formula & space group & functional & density of states within about 0.4 eV of the Fermi level [states/eV per atom] \\
\hline
TiNb$_{3}$ & P4/mmm & r2SCAN meta-GGA & 1.495 \\